Simulation summary

## LaIrPtSi2 [P4/nmm]
HSE06 results
V/N: 17.7 Å3/atom